Simulation summary

RPBE on rescaled r2SCAN geometries gives CoSi$_2$ (Fm$\bar{3}$m) (remark: not checked against measurements) an area-normalised bulk conductance in the ballistic limit ([100] direction, 300 K) of 0.787 ×10¹⁵ S/m².

RPBE on rescaled PBEsol geometries gives Co (Fm-3m) (remark: not checked against measurements) an area-normalised bulk conductance in the ballistic limit ([10$\bar{1}$] direction, 300 K) of 1.59 ×10¹⁵ S/m².

PBEsol on rescaled r2SCAN geometries gives Au (Fm$\bar{3}$m) (remark: not checked against measurements) an area-normalised bulk conductance in the ballistic limit ([111] direction, 300 K) of 0.856 ×10¹⁵ S/m².